Within DFT-r2SCAN, YCu4 (space group I4/mmm) is found to have a plasma frequency ωp of 5.96 eV, an rms band velocity at the Fermi level of 7.32 ×10⁵ m/s, a bulk resistivity × electron mean free path of 10.6 ×10⁻¹⁶ Ω m², a minimum plasma energy ħω_p of 4.87 eV, a largest principal value of ωp of 6.43 eV and a best-axis ρλ of 9.25 ×10⁻¹⁶ Ω m².

Sc6CuZn5 (space group Cmmm) was studied in DFT-r2SCAN, where its plasma frequency ωp equals 4.38 eV, its rms band velocity at the Fermi level equals 4.29 ×10⁵ m/s, its bulk resistivity × electron mean free path equals 11.4 ×10⁻¹⁶ Ω m², its minimum plasma energy ħω_p equals 4.20 eV, its largest principal value of ωp equals 4.56 eV and its best-axis ρλ equals 10.5 ×10⁻¹⁶ Ω m².

Pd3Zn4 (space group Immm) was studied in DFT-r2SCAN, where its plasma frequency ωp equals 6.62 eV, its rms band velocity at the Fermi level equals 9.60 ×10⁵ m/s, its bulk resistivity × electron mean free path equals 11.3 ×10⁻¹⁶ Ω m², its minimum plasma energy ħω_p equals 5.62 eV, its largest principal value of ωp equals 7.86 eV and its best-axis ρλ equals 8.35 ×10⁻¹⁶ Ω m².

ZnP3O9 (space group Cc) was studied in DFT-r2SCAN, where its plasma frequency ωp equals 0.59 eV, its rms band velocity at the Fermi level equals 0.80 ×10⁵ m/s, its bulk resistivity × electron mean free path equals 127 ×10⁻¹⁶ Ω m², its minimum plasma energy ħω_p equals 0.40 eV, its largest principal value of ωp equals 0.82 eV and its best-axis ρλ equals 75.9 ×10⁻¹⁶ Ω m².

Hf3Zr3Al2 (space group R32) was studied in DFT-r2SCAN, where its plasma frequency ωp equals 3.40 eV, its rms band velocity at the Fermi level equals 3.25 ×10⁵ m/s, its bulk resistivity × electron mean free path equals 16.0 ×10⁻¹⁶ Ω m², its minimum plasma energy ħω_p equals 3.38 eV, its largest principal value of ωp equals 3.44 eV and its best-axis ρλ equals 15.7 ×10⁻¹⁶ Ω m².

Within r²SCAN+rVV10, CsIn2ZrCl8 (space group P-1) is found to have a plasma frequency ωp of 1.19 eV, an rms band velocity at the Fermi level of 2.63 ×10⁵ m/s, a bulk resistivity × electron mean free path of 92.3 ×10⁻¹⁶ Ω m², a minimum plasma energy ħω_p of 0.13 eV, a largest principal value of ωp of 1.84 eV and a best-axis ρλ of 38.3 ×10⁻¹⁶ Ω m².

CaAg3Zn8 (space group P3m1) was studied in DFT-r2SCAN, where its plasma frequency ωp equals 4.25 eV, its rms band velocity at the Fermi level equals 6.94 ×10⁵ m/s, its bulk resistivity × electron mean free path equals 20.4 ×10⁻¹⁶ Ω m², its minimum plasma energy ħω_p equals 4.08 eV, its largest principal value of ωp equals 4.55 eV and its best-axis ρλ equals 18.1 ×10⁻¹⁶ Ω m².

Within r²SCAN+U, YCu3Ni4O12 (space group Im-3) is found to have a plasma frequency ωp of 2.51 eV, an rms band velocity at the Fermi level of 3.63 ×10⁵ m/s, a bulk resistivity × electron mean free path of 31.1 ×10⁻¹⁶ Ω m² and a transport spin polarization Pt of 100 %.

CuNiSe2 (space group P-1) was studied in DFT-r2SCAN, where its plasma frequency ωp equals 3.35 eV, its rms band velocity at the Fermi level equals 3.68 ×10⁵ m/s, its bulk resistivity × electron mean free path equals 17.0 ×10⁻¹⁶ Ω m², its minimum plasma energy ħω_p equals 2.84 eV, its largest principal value of ωp equals 3.72 eV and its best-axis ρλ equals 13.7 ×10⁻¹⁶ Ω m².

PrFeSi (space group P4/nmm) was studied in DFT-r2SCAN, where its plasma frequency ωp equals 2.01 eV, its rms band velocity at the Fermi level equals 2.15 ×10⁵ m/s, its bulk resistivity × electron mean free path equals 29.6 ×10⁻¹⁶ Ω m², its minimum plasma energy ħω_p equals 1.85 eV, its largest principal value of ωp equals 2.30 eV and its best-axis ρλ equals 23.7 ×10⁻¹⁶ Ω m².

Within DFT-r2SCAN, Sr2MgAu3Ge4 (space group P-4m2) is found to have a plasma frequency ωp of 4.12 eV, an rms band velocity at the Fermi level of 6.27 ×10⁵ m/s, a bulk resistivity × electron mean free path of 20.4 ×10⁻¹⁶ Ω m², a minimum plasma energy ħω_p of 2.93 eV, a largest principal value of ωp of 4.61 eV and a best-axis ρλ of 16.4 ×10⁻¹⁶ Ω m².

Within DFT-r2SCAN, Zr4TiZn7 (space group P-1) is found to have a plasma frequency ωp of 1.82 eV, an rms band velocity at the Fermi level of 1.99 ×10⁵ m/s, a bulk resistivity × electron mean free path of 33.2 ×10⁻¹⁶ Ω m², a minimum plasma energy ħω_p of 1.57 eV, a largest principal value of ωp of 2.03 eV and a best-axis ρλ of 28.0 ×10⁻¹⁶ Ω m².

Within DFT-r2SCAN, Ti5Sn4 (space group P63/mcm) is found to have a plasma frequency ωp of 2.41 eV, an rms band velocity at the Fermi level of 3.06 ×10⁵ m/s, a bulk resistivity × electron mean free path of 27.5 ×10⁻¹⁶ Ω m², a minimum plasma energy ħω_p of 2.19 eV, a largest principal value of ωp of 2.80 eV and a best-axis ρλ of 23.2 ×10⁻¹⁶ Ω m².

Within DFT-r2SCAN, HfTi6Sn4 (space group R-3m) is found to have a plasma frequency ωp of 1.80 eV, an rms band velocity at the Fermi level of 1.99 ×10⁵ m/s, a bulk resistivity × electron mean free path of 34.2 ×10⁻¹⁶ Ω m², a minimum plasma energy ħω_p of 0.89 eV, a largest principal value of ωp of 2.12 eV and a best-axis ρλ of 26.0 ×10⁻¹⁶ Ω m².

Co2Ge3 (space group C2/c) was studied in DFT-r2SCAN, where its plasma frequency ωp equals 1.66 eV, its rms band velocity at the Fermi level equals 2.14 ×10⁵ m/s, its bulk resistivity × electron mean free path equals 44.2 ×10⁻¹⁶ Ω m², its minimum plasma energy ħω_p equals 1.47 eV, its largest principal value of ωp equals 1.79 eV and its best-axis ρλ equals 39.9 ×10⁻¹⁶ Ω m².

Cu2Au7 (space group P-62m) was studied in DFT-r2SCAN, where its plasma frequency ωp equals 7.13 eV, its rms band velocity at the Fermi level equals 10.7 ×10⁵ m/s, its bulk resistivity × electron mean free path equals 10.9 ×10⁻¹⁶ Ω m², its minimum plasma energy ħω_p equals 6.70 eV, its largest principal value of ωp equals 7.91 eV and its best-axis ρλ equals 8.47 ×10⁻¹⁶ Ω m².

VMn3Ir12 (space group P4/mmm) was studied in DFT-r2SCAN, where its plasma frequency ωp equals 4.84 eV, its rms band velocity at the Fermi level equals 3.89 ×10⁵ m/s, its bulk resistivity × electron mean free path equals 9.06 ×10⁻¹⁶ Ω m², its minimum plasma energy ħω_p equals 3.79 eV, its largest principal value of ωp equals 5.28 eV and its best-axis ρλ equals 7.75 ×10⁻¹⁶ Ω m².

Within DFT-r2SCAN, Ti5PtSb2 (space group I4/mcm) is found to have a plasma frequency ωp of 2.20 eV, an rms band velocity at the Fermi level of 2.12 ×10⁵ m/s, a bulk resistivity × electron mean free path of 23.3 ×10⁻¹⁶ Ω m², a minimum plasma energy ħω_p of 1.78 eV, a largest principal value of ωp of 2.87 eV and a best-axis ρλ of 14.7 ×10⁻¹⁶ Ω m².

Within DFT-r2SCAN, SrCu4Al4 (space group I4/m) is found to have a plasma frequency ωp of 3.01 eV, an rms band velocity at the Fermi level of 5.76 ×10⁵ m/s, a bulk resistivity × electron mean free path of 34.7 ×10⁻¹⁶ Ω m², a minimum plasma energy ħω_p of 2.58 eV, a largest principal value of ωp of 3.72 eV and a best-axis ρλ of 24.4 ×10⁻¹⁶ Ω m².

Pb2MnSbO8 (space group C2/m) was studied in DFT-r2SCAN, where its plasma frequency ωp equals 1.05 eV, its rms band velocity at the Fermi level equals 2.48 ×10⁵ m/s, its bulk resistivity × electron mean free path equals 159 ×10⁻¹⁶ Ω m², its minimum plasma energy ħω_p equals 0.97 eV, its largest principal value of ωp equals 1.14 eV and its best-axis ρλ equals 109 ×10⁻¹⁶ Ω m².

BaLa4Mn5O15 (space group C2/m) was studied in r²SCAN+U, where its plasma frequency ωp equals 3.10 eV, its rms band velocity at the Fermi level equals 7.51 ×10⁵ m/s, its bulk resistivity × electron mean free path equals 39.8 ×10⁻¹⁶ Ω m², its minimum plasma energy ħω_p equals 2.91 eV, its largest principal value of ωp equals 3.19 eV and its best-axis ρλ equals 37.9 ×10⁻¹⁶ Ω m².

Ta2NbRh (space group Fm-3m) was studied in DFT-r2SCAN, where its plasma frequency ωp equals 3.88 eV, its rms band velocity at the Fermi level equals 4.40 ×10⁵ m/s and its bulk resistivity × electron mean free path equals 16.1 ×10⁻¹⁶ Ω m².

Y6AgSe5 (space group C2/m) was studied in DFT-r2SCAN, where its plasma frequency ωp equals 2.46 eV, its rms band velocity at the Fermi level equals 3.82 ×10⁵ m/s, its bulk resistivity × electron mean free path equals 33.8 ×10⁻¹⁶ Ω m², its minimum plasma energy ħω_p equals 2.19 eV, its largest principal value of ωp equals 2.66 eV and its best-axis ρλ equals 28.8 ×10⁻¹⁶ Ω m².

Within DFT-r2SCAN, Pt9CuSn2 (space group P4/mmm) is found to have a plasma frequency ωp of 3.67 eV, an rms band velocity at the Fermi level of 3.17 ×10⁵ m/s, a bulk resistivity × electron mean free path of 12.7 ×10⁻¹⁶ Ω m², a minimum plasma energy ħω_p of 2.73 eV, a largest principal value of ωp of 4.05 eV and a best-axis ρλ of 10.6 ×10⁻¹⁶ Ω m².